Calculated properties

DFT (PBEsol) gives the (11-20) surface of LaAuZnAs2 (P3m1) (8.6 Å film) an electron affinity of 3.3 eV.